Task: estimate the r2SCAN meta-GGA result for Ti4PN2S (P-6m2).
Answer: imaginary part of the dielectric constant due to interband transitions at 0.5 eV 34, imaginary part of the dielectric constant due to interband transitions at 0.75 eV 37, imaginary part of the dielectric constant due to interband transitions at 1 eV 32, imaginary part of the dielectric constant due to interband transitions at 1.25 eV 34, imaginary part of the dielectric constant due to interband transitions at 1.5 eV 30 and imaginary part of the dielectric constant due to interband transitions at 2 eV 19